DFT results

| Crystal | Space group | System | Theory | Remark | Result |
|---|---|---|---|---|---|
| Mg-Zr-Ir compound Mg3ZrIr4 | P4/mmm | Zr_Mg× defect (site 1 of 3), 32-atom cell | HISS | - | D(E) averaged from about 0.4 eV below to about 0.4 eV above EF 0.259 states/eV per atom |
| Ti2SiGe3 | C222 | Sn_Si defect, 1 in 6 | GGA-PBEsol | - | D(E) averaged from about 0.4 eV below to about 0.4 eV above EF 0.392 states/eV per atom |
| HfZrSbAs | P-3m1 | P_As defect (next to 6 Zr), 1 in 8 | HSE | - | D(E) averaged from about 0.4 eV below to about 0.4 eV above EF 0.229 states/eV per atom |
| Ir-Rh compound Ir2Rh | Immm | Co_Rh defect, 1 in 9 | r²SCAN+rVV10 | - | D(E) averaged from about 0.4 eV below to about 0.4 eV above EF 0.992 states/eV per atom; spin polarization ratio near the Fermi energy 4.31 %; maximum spin magnetic moment on a single atom 1.939 μB |
| Ti4Bi3Sb | R3 | - | vdW-DF-C09 | - | D(E) averaged from about 0.4 eV below to about 0.4 eV above EF 0.711 states/eV per atom |
| barium ruthenium antimonide (BaRu4Sb12) | Im-3 | Mn_Ru defect, 1 in 8 | r²SCAN | - | D(E) averaged from about 0.4 eV below to about 0.4 eV above EF 0.457 states/eV per atom; spin polarization ratio near the Fermi energy -1.33 %; net spin magnetization integrated over the cell 2.988 μB; maximum spin magnetic moment on a single atom 3.512 μB |
| Cu-Al compound CuAl7 | P4/mmm | Cu_Al× defect (site 3 of 4), 32-atom cell | LDA | - | D(E) averaged from about 0.4 eV below to about 0.4 eV above EF 0.367 states/eV per atom |
| Mg-Au compound Mg5Au3 | P63/mcm | Li_Mg defect (8-fold site), 1 in 20 | r²SCAN | doubtful | D(E) averaged from about 0.4 eV below to about 0.4 eV above EF 0.299 states/eV per atom |
| NbWSi3C5 | P3m1 | N substituting for C (site 4 of 5), 1 in 20 | r²SCAN | - | D(E) averaged from about 0.4 eV below to about 0.4 eV above EF 0.301 states/eV per atom |
| Ru-Cu-Al compound Ru2Cu3Al5 | C2/m | - | GGA-PBEsol | - | D(E) averaged from about 0.4 eV below to about 0.4 eV above EF 0.318 states/eV per atom |
| scandium bismuth selenide (Sc4BiSe2) | P21/m | V_Sc× defect (8-fold site), 28-atom cell | HSE03 | - | D(E) averaged from about 0.4 eV below to about 0.4 eV above EF 0.564 states/eV per atom |
| Fe2Pd6Au | Fmmm | neutral H interstitial, 27-atom cell | r²SCAN | - | D(E) averaged from about 0.4 eV below to about 0.4 eV above EF 0.613 states/eV per atom; spin polarization ratio near the Fermi energy -52.22 %; net spin magnetization integrated over the cell 25.22 μB; maximum spin magnetic moment on a single atom 3.493 μB |
| hafnium titanium nickel silicide (Hf2TiNi4Si4) | Immm | V_Hf× defect, 33-atom cell | r²SCAN | - | D(E) averaged from about 0.4 eV below to about 0.4 eV above EF 0.497 states/eV per atom |
| SrAgSi | I-4m2 | Pd substituting for Ag, 1 in 10 | HSE | - | D(E) averaged from about 0.4 eV below to about 0.4 eV above EF 0.469 states/eV per atom |
| TiSbTe | C2/m | Ti_Te× defect, 30-atom cell | r²SCAN+D3(BJ) | doubtful: the average over energy may be far from the value at the Fermi level itself, and can even change the other way | D(E) averaged from about 0.4 eV below to about 0.4 eV above EF 0.429 states/eV per atom |
| indium chromium vanadium telluride (InCr3VTe8) | R3m | Cr_Te× defect (next to 2 Cr and 1 V), 26-atom cell | r²SCAN+rVV10 | - | D(E) averaged from about 0.4 eV below to about 0.4 eV above EF 0.281 states/eV per atom; spin polarization ratio near the Fermi energy 92.31 %; net spin magnetization integrated over the cell 27.96 μB; maximum spin magnetic moment on a single atom 4.049 μB |
| Zr4Co7Ge6 | Im-3m | neutral Ge vacancy, 34-atom cell | HSE | - | D(E) averaged from about 0.4 eV below to about 0.4 eV above EF 0.339 states/eV per atom |
| La-Ag-Zn-Ga compound La2AgZn3Ga4 | P-4m2 | V_Zn× defect (5-fold site), 30-atom cell | HSE | - | D(E) averaged from about 0.4 eV below to about 0.4 eV above EF 0.359 states/eV per atom |
| HfTaS2Se2 | P3m1 | - | r²SCAN+rVV10+SOC | - | D(E) averaged from about 0.4 eV below to about 0.4 eV above EF 0.338 states/eV per atom |
| titanium telluride (Ti3Te) | Pm-3n | Ti_Te× defect, 32-atom cell | r²SCAN+SOC | - | D(E) averaged from about 0.4 eV below to about 0.4 eV above EF 1.321 states/eV per atom |
| manganese iron cobalt nitride (Mn2FeCoN4) | I-4 | - | GGA-PBEsol | - | D(E) averaged from about 0.4 eV below to about 0.4 eV above EF 0.812 states/eV per atom |
| Sr2Pd4P3Sb | P-4m2 | H_i× defect, 30-atom cell | GGA-PBEsol | - | D(E) averaged from about 0.4 eV below to about 0.4 eV above EF 0.448 states/eV per atom |
| niobium tungsten vanadium sulfide (Nb2WVS8) | Pmm2 | v_Nb× defect (site 2 of 2), 24-atom cell | r²SCAN+D3(BJ) | doubtful: the cells may be in different spin or electronic states, so their differences needn't come from the stated change | D(E) averaged from about 0.4 eV below to about 0.4 eV above EF 0.311 states/eV per atom; net spin magnetization integrated over the cell 2.114 μB |
| Sr2Zn4In3Ge | C222 | Hg substituting for Zn (site 2 of 3), 1 in 12 | AM05 | - | D(E) averaged from about 0.4 eV below to about 0.4 eV above EF 0.364 states/eV per atom |